Task: estimate the PBEsol result for SrHfS3 (strontium hafnium sulfide) (P4mm).
Answer: lattice constant a 4.909 Å, lattice constant c 4.996 Å, density 4.998 g/cm³ and mean distance to the nearest neighbour 2.559 Å

Q: What does PET-OMat-S+D3(BJ) (machine-learned potential) give for 1T-hafnium disulfide (P-3m1) (under uniaxial strain of +1% in the [11-20] direction)?
A: The volume is 21.6 Å³ per atom.